First-principles data

Ga2 Ir1 Li4 Pt1 (R3m), (01-15) facet by DFT-r2SCAN → surface energy σ 1.01 J/m²
PbHg10TcSe4S8 (P1) by r2SCAN+rVV10 → V/N 26.6 Å³ per atom